Q: What does HSE06 on r²SCAN geometries give for an O atom (bonded to 2 In and 2 Ga; 3.43 Å from the defect) at interstitial H (charge +1; as a hydroxyl; nearest metals In at 2.5 Å, Ga at 2.6 Å, Ga at 2.7 Å, Zn at 2.7 Å and In at 3.0 Å) in amorphous InGaZnO$_{4}$ (a-InGaZnO$_{4}$) (remark: such values missed their lab check; a learned potential made the glass)?
A: The quadrupole coupling C_Q of ¹⁷O is -2.30 MHz.

Task: estimate the CCSD(T)//ωB97X-D3(BJ) result for the gas-phase ion-pair formation e⁻ + Si(OMe)3 → Si(OMe)2⁺ + OCH3⁻ + e⁻ (remark: not checked against measurements).
Answer: thermochemical threshold energy at 0 K 9.89 eV

Task: estimate the optB88-vdW//rev-vdW-DF2 result for the reaction Ta((CH3)3CN)(N(CH3)2)3(g) + 3 SiH2Cl2(g) → TaSi2(s) + CH3C(CH2)CH3(g) + 2 CH3NCH2(g) + SiCl2(g) + 2 HCN(g) + 9/2 H2(g) + 4 HCl(g) (remark: this method missed its lab check, putting depositions too far uphill).
Answer: electronic reaction energy 11.49 eV, reaction free energy with each gas at 1 bar (200 °C) 3.33 eV, reaction free energy with each gas at 1 bar (300 °C) 1.89 eV and reaction free energy with each gas at 1 bar (400 °C) 0.43 eV

Task: estimate the DD-PBE0 on HSE06 geometries result for a Si antisite on the N site ($\mathrm{Si_{N}}$) in β-silicon nitride (charge 0, spin 1/2, on the N site with 3 Si at a mean 1.73 Å, about C3h symmetry, nucleus: Si with 3 Si at 2.12 Å, part of the defect and with the most spin) (remark: this charge is never the stable one).
Answer: net spin on the atom (in its Voronoi cell) 0.565 electrons